| Crystal | Symmetry | System | Theory | Result | experiment |
|---|---|---|---|---|---|
| Pb4STe3 | R-3m | +1.5% biaxial strain in the (0001) plane | WC | calculated E_g (direct) 0.474 eV | - |
| CaIrO3-type MgSiO₃ | - | - | SCAN+rVV10 | R(589 nm) 7.675 %; refractive index at 589 nm 1.766; extinction coefficient κ (λ = 589 nm) 0.000; refractive index at 193 nm 1.976; extinction coefficient κ (λ = 193 nm) 0.054 | MgSiO3 (clinoenstatite): refractive index = 1.66 (at 589 nm, single value) |
| NaBaAs | P6̄2m | - | SevenNet-0 (machine-learned potential) | V/N 31 Å^3/atom | - |
| LiNbRhTl | F4̄3m | - | DFT-r2SCAN | single-crystal elastic constant C44 74.78 GPa; Poisson's ratio from the Hill-averaged bulk and shear moduli 0.335; polycrystalline longitudinal sound velocity 4.571 km/s; aggregate shear-wave velocity V_S 2.279 km/s; Debye temperature from elastic wave velocities 301.3 K | - |